Simulation summary

Task: estimate the r2SCAN meta-GGA result for V3Sc3N8 (P-6, #174).
Answer: energy of formation -1.23 eV/atom